Within r²SCAN, Ir2AlSi2 [P-3m1] is found to have a density of states N(E) averaged over approximately EF ± 0.4 eV of 0.210 states/eV per atom. In substituting for Sn in SrSnS3 [Pnma] (25% In) was studied in HSE (remark: doubtful), where its calculated widest band gap in the vicinity of the Fermi level equals 0.960 eV, its total magnetization of the cell equals 1 μ_B and its maximum local spin moment equals 0.288 μ_B. In₂SiGeO₇ [Cm] was studied in SevenNet-l3i5+D3(BJ) (machine-learned potential), where its formation energy from the elements equals -2.0 eV atom⁻¹. Within GGA-PBEsol, the (112̄0) face of Ti₂CN [R3̄m] (t_film = 9.0 Å) is found to have a density of states N(E) averaged over approximately EF ± 0.2 eV of 0.453 states/eV per atom. Within optB88-vdW, a sheet of Sn2ScBiSb2Te8 is found to have a calculated VBM–CBM gap of 0.8 eV. A 2D sheet of FeSe [P4/nmm] (number of layers: 3) was studied in r²SCAN (remark: doubtful), where its density of states N(E) averaged over approximately EF ± 0.2 eV equals 0.713 states/eV per atom. w-AlN was studied in vdW-DF-cx (remark: doubtful: it includes the strain energy of another functional's geometry), where its formation energy from the elements equals -1.7 eV atom⁻¹. Experiment gives AlN (P63mc) a formation enthalpy of -76.5 kcal/mol (298 K). Within GGA-PBE, the Zn_Cu defect in CuHf₂Sb₃ [P4̄m2] (on 1 of 4 sublattice sites) is found to have a unit-cell edge length a of 3.926 angstrom, a unit-cell edge length c of 8.590 angstrom, an average of the 8 shortest interatomic distances from the doping site of 2.906 angstrom and a relative change in volume per atom of 0.488 %.